Computed values

[r2SCAN meta-GGA] AlZnPt2 (Fm-3m): mass density = 14.05 g/cm^3, energy above the lowest-energy combination of other phases = 63 meV atom⁻¹, energy of cohesion = 4.91 eV per atom, DOS at E_F = 0.38 per eV per atom